| Formula | Symmetry | System | Method | Remark | Result |
|---|---|---|---|---|---|
| gas-phase dissociative ionization e⁻ + TiCl3(dmae) → TiCl2(dmae)⁺ + Cl + 2 e⁻ | - | dmae: 2-dimethylaminoethoxo | PBE0-D3(BJ)//ωB97X-D3(BJ) | not checked against measurements | thermochemical threshold at 0 K 10.15 eV |
| Ti(N(CH3)2)3Cp adsorbed on Si-terminated C54-TiSi2(111) precovered with 17.6 Ti per nm² | - | simulation cell of 1.82 nm² in the surface plane | RPBE//rev-vdW-DF2 | the same calculation in rev-vdW-DF2 missed its lab check on clean surfaces | formation energy referenced to the free CpTi(N(CH₃)₂)3 molecule -0.95 eV |
| IrCp(CO)2 adsorbed on Ir(100) | - | - | rev-vdW-DF2 | this method missed its lab check on binding energies; an adsorbate's ring lies on the surface, and has nearly left its metal | adsorption Gibbs free energy ΔG_ads(T, p) at T = 200 °C and p = 10 Pa, harmonic approximation -3.25 eV; adsorption Gibbs free energy ΔG_ads(T, p) at T = 300 °C and p = 10 Pa, harmonic approximation -2.94 eV; adsorption Gibbs free energy ΔG_ads(T, p) at T = 400 °C and p = 10 Pa, harmonic approximation -2.63 eV |
| TS1 (Zn(OH)(H₂O)₂-TeH + HCl, Zn–Te cleavage, ZnTe cluster model, aq.) | - | 3 further explicit waters, etchant at 1 mol/L, its parts already together, a path on which the metal first binds the new group; at this point: Zn-Cl forms | ωB97M-V/SMD//B3LYP-D4 | - | Zn–Te(leaving group) Wiberg bond index 0.46; central Zn atomic charge (IAO) 1.41 e; leaving Te atom charge (IAO) -0.65 e; Wiberg bond index (WBI) for the incipient Zn–Cl bond 0.05 |
| β2(2×4) GaAs (001) slab with an otherwise bare surface | - | reaction H2(g) + CH3* → H* + CH4(g) (exchange with a surface group; the molecule's H atom bonds to the surface group's C atom, and the rest of the molecule stays on the surface) at a surface Ga atom at the trench's edge, neighbouring As capped by H, 2.55 nm² simulation cell | r2SCAN+rVV10 | not checked against measurements | activation energy from the adsorbed state 1.44 eV; transition-state energy relative to the separated reactants 1.35 eV; Ea,rev (from adsorbed products) 1.38 eV; overall reaction barrier, maximum energy rise from any state to a subsequent state, including product desorption 1.44 eV |
| a-In–Ga–Zn–O with cation ratio In:Ga:Zn = 2:1:2 | - | In atom (bonded to 4 O; 3.74 Å from the defect) at an O vacancy with one H 2.2 Å away (charge -1; as H on metal; the missing O was bonded to 1 In and 3 Zn; the metals nearest to the vacant site are Zn at 1.5 Å, In at 1.9 Å, Zn at 2.4 Å, Zn at 2.5 Å and Zn at 3.7 Å) | r2SCAN | such values missed their lab check, which had only other elements; a learned potential made the glass; metals trap two of the electrons, and in HSE06 such forms are almost never as stable as charge +1 | ¹¹⁵In quadrupole coupling C_Q (eQV_zz/h) 265 MHz; EFG asymmetry parameter η 0.36 |
| a-HfSiO₄ | - | reaction Si-O + NH3 → Si-NH2 + H-O of one molecule with one Si-O bond, mean of representative bonds, n = 3 | r2SCAN on r2SCAN+rVV10 geometries | barely checked against measurements; a learned potential made the glass; probably about 0.2 eV too low, to judge by coupled cluster on molecules; the search is unsure in glasses with a metal; at some sites the attacked bond doesn't fully break; the search may have missed a lower form; includes the molecule's move from another atom, where it may react more easily; at some sites a higher saddle may lie on the way | reaction barrier measured from the molecule's most stable state beside the bond 2.42 eV |
| Si₂H₆* → 2SiH₃* step on Si-terminated NbSi₂(10-12) + 16.3 F/nm² | - | simulation cell of 1.53 nm² in the surface plane | rev-vdW-DF2 | not checked against measurements; the surface itself rearranges; it may split as it lands; the layer rearranges into a higher form than its reference, and a lower one may exist; the layer has a lower arrangement that the search missed; may include a further rebuilding of the surface | energy change of the surface reaction, each species adsorbed on its own 1.06 eV |
| wurtzite GaN | P6₃mc | F at an interstitial site adjacent to a Mn atom occupying a Ga lattice site (Fᵢ–Mn_Ga), charge +2, spin 1/2, about Cs symmetry, nucleus: Mn with 4 N at 1.56 to 1.90 Å, part of the defect and with the most spin | HSE06 | not checked against measurements; may be spin-contaminated | ⁵⁵Mn quadrupole coupling constant CQ -29.7 MHz; EFG asymmetry parameter η 0.59 |
| surface-bound SiBrN(CH₃)₂ on silicon-terminated Mo₅Si₃(110) | - | - | rev-vdW-DF2 | - | d_min(Si–Mo), adsorbate Si to surface Mo 2.48 Å; maximum C-N bond length within the adsorbate 1.46 Å; N–Si bond length in the adsorbate 1.73 Å; Si–Br bond length in the adsorbate 2.31 Å |
| a-In–Ga–Zn–O with cation ratio In:Ga:Zn = 1:4:1 | - | O atom (neighbours Ga at 1.82 Å (which has 4 O), Ga at 1.87 Å (4 O), Ga at 2.19 Å (5 O); 2.62 Å from the defect) at an O vacancy (charge +2; the missing O was bonded to 2 Ga and 1 Zn; nearest metals Ga at 1.6 Å, Ga at 2.4 Å, Zn at 2.7 Å, Ga at 3.0 Å and Ga at 3.5 Å) | LAK ΔSCF on r2SCAN geometries | not checked against measurements; a learned potential made the glass; includes a lasting rearrangement of the glass; without the cell's charged background, about 0.2 eV higher per unit of positive charge | ΔEB(O 1s) with respect to the pristine-film O average 0.65 eV |
| AlN(10-10) with OH and H coadsorbed one per site on all first-layer Al and N atoms respectively | - | band of the antisymmetric C-H stretch of CH3 bonded to N (the lower in wavenumber of 2 such; 5 modes per cell) at the reacting site after the step O-H* + Hf(NMe2)4 → O-Hf(NMe2)3* + HNMe2, lateral cell size 0.9 nm² | r2SCAN+rVV10 | noisy force constants; the product may have lower forms | mean harmonic wavenumber weighted by IR intensity 2939 cm^-1; Morse-estimated fundamental ν01 2804 cm^-1; ν̃_harm with H replaced by ²H 2176 cm^-1 |
| a-In–Ga–Zn–O with cation ratio In:Ga:Zn = 2:3:1 | - | O atom (bonded to 1 In and 2 Ga; 2.45 Å from the defect) at an O vacancy with one H 3.9 Å away (charge -1; as H on metal; the missing O was bonded to 1 In, 2 Ga and 1 Zn; the metals nearest to the vacant site are Zn at 1.5 Å, Ga at 1.8 Å, Ga at 2.1 Å, Zn at 2.6 Å and In at 3.6 Å) | r2SCAN | not checked against measurements; a learned potential made the glass; metals trap two of the electrons, and in HSE06 such forms are almost never as stable as charge +1; without the cell's charged background, about 0.2 eV higher per unit of positive charge; with the core hole its sign may differ | O 1s XPS binding energy shift (initial-state approximation) referenced to the mean of all O sites in the defect-free film -0.04 eV; defect-induced initial-state shift in the O 1s binding energy of the same atom 0.43 eV |
| aqueous conversion of [Cd(C2HO4)(H2O)5]⁺ (octahedral, singlet, ligand bound by 1 carboxyl O, protonated at carboxyl O) to [Cd(C2HO4)(H2O)6]⁺ (pentagonal bipyramidal, singlet, ligand bound by 1 carboxyl O, protonated at carboxyl O) | - | balanced by liquid water; ligand, in any protonation state: oxalate | PBE0-D3(BJ)/SMD//B3LYP-D4 with no outer waters | not checked against measurements | ΔG⦵ at 25 °C 12.7 kJ mol⁻¹ |
| tetragonal MoSi₂ | I4/mmm | decohesion at a (001) layer of interstitial carbon atoms, C11b structure, 2.44 C per nm² or 1 per 4 primitive cells of the plane, charge-neutral cell, cleaved between atomic planes 1.33 Å apart, Si-terminated on both sides | RPBE on rescaled r2SCAN geometries | not checked against measurements | change in unrelaxed cleavage energy per C atom with respect to the pristine crystal -2.77 eV; critical stress σc for rigid cleavage, estimated at the r²SCAN peak-stress opening 27.5 GPa; relative shift of the maximum traction from the pure-crystal value, estimated at the opening of maximum traction in r2SCAN -14.6 % |
| transition state 2 in the HF-induced rupture of the Si-O bond in Si(CH₃)F₂-OSiH₃ (cluster representing a low-k organosilicate) in water | - | 3 further explicit waters, etchant at 1 mol/L, associative path; at this point: H transfer | ωB97M-V/SMD//B3LYP-D4 | - | Si–O(leaving group) Wiberg bond index 0.43; central Si atomic charge (IAO) 1.92 e; leaving O atom charge (IAO) -0.93 e |